DFT results

Br1 Cl1 N2 Ti2, isolated sheet
functional: DFT-PBEsol
remark: doubtful
ionization energy: 6.21 eV

lead monoselenide, isolated sheet
functional: revTPSS
ionization energy: 4.47 eV

InGaSe2 (space group Cm), sheet, 2 layers
functional: DFT (LDA)
remark: doubtful
ionization energy: 5.36 eV

rock-salt RbF (space group Fm-3m), (001) surface, 11.2 Å film
functional: WC
ionization energy: 5.72 eV

Sb2 Se2 Te1 (space group R3m), isolated sheet, 2 layers
functional: r2SCAN+D3(BJ)
remark: doubtful
ionization energy: 5.50 eV

aurous bromide, isolated sheet
functional: DFT (LDA)
ionization energy: 5.18 eV

α-caesium chloride(110) slab (space group Pm3̄m), 5.6 Å film
functional: DFT (LDA)
ionization energy: 5.70 eV
experimental value: CsCl (Pm-3m): ionisation energy = 7.71 eV (photoelectric threshold)

hexagonal cadmium(II) telluride(101̄0) slab, 15.8 Å film
functional: MS2
ionization energy: 5.38 eV
experimental value: CdTe (phase not stated): ionisation energy = 5.78 eV (p-type, quoted as hole affinity)